compound	case	functional	average distance between the defect B atom and 3 neighboring N atoms [angstrom]
AlN	(V_N–B_Al) defect complex, charge state 0, Cs symmetry	PBEsol at r²SCAN's lattice	1.597